DFT results

- gaseous Hf(NMe2)3(SMe)⁺, doublet, cation of: tris(dimethylamido)(methanethiolato)hafnium: ωB97X-D3(BJ) shortest Hf-N distance (center to ligand) 1.995 Å, longest Hf-N distance (center to ligand) 2.244 Å, Hf-S distance 2.401 Å, smallest N-Hf-N angle 100 degrees, largest N-Hf-N angle 112 degrees, smallest N-Hf-S angle 105 degrees